First-principles data

We ran r2SCAN on neutral V$_\text{O}$ (site 1 of 3) in orthorhombic MgSO$_4$ (magnesium sulfate) (No. 31) (24-atom supercell, referenced to the pure elements) and found that its E$_f$ is 2.9 eV. When neutral V$_\text{F}$ in elpasolite BiNaCs$_2$F$_6$ (No. 225) (30-atom supercell, referenced to the pure elements) is calculated with SevenNet-0 (machine-learned potential), the E$_f$ is 4.0 eV.